Calculated properties

We ran r2SCAN on Y₂CoS in P2₁/m and found that its density of states within about 0.4 eV of the Fermi level is 0.548 states/eV per atom, its spin polarisation near the Fermi level is -5.25 % and its largest spin moment on one atom is 1.370 μB.

We ran r2SCAN on RuCoGa₂ in Fm3̄m and found that its density of states within about 0.4 eV of the Fermi level is 0.441 states/eV per atom.

When LaCu₂Zn₂ in I4/mmm is calculated with PBEsol, the density of states within about 0.4 eV of the Fermi level is 0.636 states/eV per atom.

We ran r2SCAN on a substitutional iron impurity at the ruthenium site in Ti₆RuCo₃Cu₂ in P4mm (1/4 substitution) (remark: doubtful) and found that its density of states within about 0.4 eV of the Fermi level is 0.730 states/eV per atom, its spin polarisation near the Fermi level is 23.00 % and its largest spin moment on one atom is 1.504 μB.

We ran r2SCAN+rVV10+SOC on a substitutional aluminum impurity at the niobium site (site 1 of 2) in niobium diselenide in P6₃/mmc (1/12 substitution) and found that its density of states within about 0.4 eV of the Fermi level is 0.579 states/eV per atom.

We ran HSE06 on a substitutional sodium impurity at the titanium site in L12 TiPd₃ (doped with 11.1% sodium) (remark: doubtful: the average over energy may be far from the value at the Fermi level itself, and can even change the other way) and found that its density of states within about 0.4 eV of the Fermi level is 0.183 states/eV per atom.

We ran vdW-DF on a substitutional cadmium impurity at the rhodium site in B2 RhIn (1/16 substitution) and found that its density of states within about 0.4 eV of the Fermi level is 0.535 states/eV per atom.

When MnCoCuNi in Pmmm is calculated with r2SCAN, the density of states within about 0.4 eV of the Fermi level is 0.544 states/eV per atom, the spin polarisation near the Fermi level is -50.76 % and the largest spin moment on one atom is 3.659 μB.

We ran PBEsol on Ba₂Pt₃PdZn₄ in P4̄m2 and found that its density of states within about 0.4 eV of the Fermi level is 0.343 states/eV per atom.

When Zr₄NS in I4₁md is calculated with optB86b-vdW, the density of states within about 0.4 eV of the Fermi level is 0.539 states/eV per atom.

When a substitutional germanium impurity at the arsenic site in BaRu₂AsP in I4mm (1/5 substitution) is calculated with r2SCAN+rVV10, the density of states within about 0.4 eV of the Fermi level is 0.359 states/eV per atom.

We ran r2SCAN on a substitutional tantalum impurity at the tungsten site in ScWF₆ in Fm3̄m (1/4 substitution) (remark: doubtful: a missing or small moment may come from starting with too little spin, or none) and found that its density of states within about 0.4 eV of the Fermi level is 0.912 states/eV per atom.

When Sn substituting for Ti (site 1 of 6) in Ti6V2CN3 in Cm (1 in 18) is calculated with PBEsol, the density of states within about 0.4 eV of the Fermi level is 0.631 states/eV per atom.

When Ag4Sn in I4/m is calculated with r2SCAN, the density of states within about 0.4 eV of the Fermi level is 0.271 states/eV per atom, the shear modulus (Hill average) is 21.84 GPa, the Young's modulus (Hill average) is 60.71 GPa, the elastic constant C11 is 114.0 GPa, the elastic constant C12 is 78.25 GPa and the elastic constant C13 is 83.72 GPa.

We ran HSE06 on a substitutional cadmium impurity at the tin site in Pd₉Sn₂Bi in P4/mmm (doped with 12.5% cadmium) and found that its density of states within about 0.4 eV of the Fermi level is 0.189 states/eV per atom.

We ran r2SCAN on TiAu3Zn3 in R-3 and found that its density of states within about 0.4 eV of the Fermi level is 0.385 states/eV per atom, its spin polarisation near the Fermi level is 22.10 % and its largest spin moment on one atom is 0.885 μB.

When Co3Ga2Ge2 in C2/m is calculated with PBEsol (remark: doubtful: it relaxed to a cell whose proportions differ from the given one's by over 8%), the density of states within about 0.4 eV of the Fermi level is 0.564 states/eV per atom.

We ran r2SCAN on neutral oxygen in an interstitial position in Ag₂CuAlSe₄ in I4̄ (32-site supercell) and found that its density of states within about 0.4 eV of the Fermi level is 0.618 states/eV per atom.

When a substitutional hafnium impurity at the titanium site (14-fold site) in Ti₄Ru₅Al in P4/mmm (doped with 25% hafnium) is calculated with OFR2, the density of states within about 0.4 eV of the Fermi level is 0.285 states/eV per atom.

We ran LAK on Pd₂Ag₇ in P6̄2m and found that its density of states within about 0.4 eV of the Fermi level is 0.272 states/eV per atom.

We ran mBEEF on Ag2CuAl4 in Cm and found that its density of states within about 0.4 eV of the Fermi level is 0.304 states/eV per atom.

We ran HISS on CoNiSi in Pnma and found that its density of states within about 0.4 eV of the Fermi level is 0.431 states/eV per atom.

When a neutral vacant gallium site in InGaS₂ in I4/mcm (32-site supercell) is calculated with HSE06, the density of states within about 0.4 eV of the Fermi level is 0.264 states/eV per atom.

When a neutral antimony-on-tellurium antisite (next to 3 Sb and 3 Sn) in SnSbTe₃ in P1̄ (30-site supercell) is calculated with HSE06, the density of states within about 0.4 eV of the Fermi level is 0.377 states/eV per atom.